Within r²SCAN, AgCuCdSnSeS3 [P1, No. 1] is found to have a cell parameter a of 5.639 Å, a cell length b of 5.653 Å, a unit-cell parameter c of 7.112 Å, a volumetric mass density of 5.085 g cm⁻³, a mean nearest-neighbour distance of 2.401 Å and a minimum first-shell distance around Sn of 2.443 Å.
KNbO3 (potassium metaniobate) [P4mm, No. 99] (ε_[001] = -4.5%, uniaxial) was studied in HSE, where its cell parameter a equals 3.985 Å, its unit-cell parameter c equals 3.958 Å, its volumetric mass density equals 4.756 g cm⁻³ and its maximum first-shell bond length around oxygen equals 1.992 Å. In the lab, unstrained KNbO3 (orthorhombic, Amm2) shows a density of 4.617 g/cm³. In the lab, unstrained KNbO3 (tetragonal perovskite, P4mm) shows a = 3.996, c = 4.063 Å (powder neutron diffraction).
Within HSE, 2H-BaNiO3 [P63/mmc] is found to have a cell parameter a of 5.645 Å, a unit-cell parameter c of 4.775 Å, a volumetric mass density of 6.150 g cm⁻³, a mean nearest-neighbour distance of 2.050 Å, a minimum first-shell distance around Ni of 1.855 Å and a maximum first-shell bond length around nickel of 1.855 Å. When BaNiO3 (P63/mmc) is measured, a = 5.629, c = 4.811 Å (2H-BaNiO3 type).
Within r²SCAN, Ga3AlB3N7 [R3m, No. 160] (at p = 12 GPa) is found to have a cell parameter a of 2.877 Å, a unit-cell parameter c of 49.93 Å, a volumetric mass density of 5.103 g cm⁻³, a mean nearest-neighbour distance of 1.664 Å, a minimum first-shell distance around Al of 1.806 Å and a maximum first-shell bond length around aluminum of 1.809 Å.
Within r²SCAN, V5Ni [Cmmm, No. 65] is found to have a cell parameter a of 4.231 Å, a cell length b of 12.08 Å, a unit-cell parameter c of 2.980 Å, a volumetric mass density of 6.836 g cm⁻³ and a mean nearest-neighbour distance of 2.495 Å.
WC-type molybdenum monocarbide was studied in r²SCAN, where its cell parameter a equals 2.915 Å, its unit-cell parameter c equals 2.821 Å, its volumetric mass density equals 8.637 g cm⁻³, its mean nearest-neighbour distance equals 2.196 Å and its average bond length from C to its 6 closest atoms equals 2.196 Å. Experimentally, it has a = 2.91, c = 2.82 Å (γ, Bh) and a density of 8.7 g/cm³ (γ, hexagonal).
Within r²SCAN, In5As3SO2 [Pmm2, No. 25] is found to have a cell parameter a of 3.966 Å, a cell length b of 12.54 Å, a unit-cell parameter c of 5.810 Å, a volumetric mass density of 4.957 g cm⁻³, a mean nearest-neighbour distance of 2.321 Å and a minimum first-shell distance around As of 2.574 Å.
Within r2SCAN+D3(BJ), Ti3Sn2S5Se5 [P3m1] is found to have a cell parameter a of 3.592 Å, a unit-cell parameter c of 29.82 Å, a volumetric mass density of 4.665 g cm⁻³, a mean nearest-neighbour distance of 2.535 Å, a minimum first-shell distance around Sn of 2.553 Å and a maximum first-shell bond length around tin of 2.648 Å.
Sn5Si7 [P3m1, No. 156] was studied in r²SCAN, where its cell parameter a equals 4.170 Å, its unit-cell parameter c equals 20.66 Å, its volumetric mass density equals 4.217 g cm⁻³ and its mean nearest-neighbour distance equals 2.519 Å.
HfTa3Si2 [Fmm2] was studied in r²SCAN, where its cell parameter a equals 5.088 Å, its cell length b equals 8.888 Å, its unit-cell parameter c equals 8.772 Å, its volumetric mass density equals 13.02 g cm⁻³ and its mean nearest-neighbour distance equals 2.622 Å.
Within r²SCAN, beta-gallium sesquioxide [C2/m, No. 12] (at p = 10 GPa) is found to have a cell parameter a of 11.99 Å, a cell length b of 3.004 Å, a unit-cell parameter c of 5.755 Å, a volumetric mass density of 6.187 g cm⁻³, a mean nearest-neighbour distance of 1.843 Å and a minimum first-shell distance around Ga of 1.819 Å. In experiments on Ga2O3 (C2/m), a = 4.982, c = 13.433 Å (298 K, on the paper's own axes). In experiments on Ga2O3 (beta, C2/m) at ambient pressure, the density is 5.88 g/cm³.
Within r²SCAN, HfZrB4 [P6/mmm, No. 191] is found to have a cell parameter a of 3.151 Å, a unit-cell parameter c of 7.035 Å, a volumetric mass density of 8.591 g cm⁻³ and a mean nearest-neighbour distance of 2.056 Å.